Simulation summary

At the r2SCAN meta-GGA level, GaB$_{2}$As$_{2}$Sb (I$\bar{4}$m2) shows a formation energy of 0.06 eV per atom.